## the gas-phase dissociation GaMeBr⁺ → GaBr + CH3⁺
ωB97M-V//ωB97X-D3(BJ) results
remark: not checked against measurements
dissociation energy at 0 K: 3.72 eV

## the gas-phase dissociation Nb(NtBu)F3⁺ → Nb(NtBu)F2⁺ + F
ωB97M-V//ωB97X-D3(BJ) results
remark: not checked against measurements
dissociation energy at 0 K: 4.43 eV